Simulation summary

Compound; Space group; Case; Functional; Result
AgCd2GaSe2S2; Cm; -; phonons at Γ and the response to a field (r2SCAN+rVV10); "static permittivity, as AMSET was given it 10.8; polar phonon's effective energy 25 meV"
Fe8Si; I4/mmm; (321) surface; r²SCAN; work function 3.9 eV
orthorhombic SnInSc; Cmcm; -; r2SCAN+rVV10; "plasma frequency along a 4.02 eV; plasma frequency along b 4.02 eV; plasma frequency along c 6.00 eV; highest plasma frequency of any direction 6.00 eV"
rhombohedral PdNiF6; R-3; -; r2SCAN+U; volume 12 Å³ per atom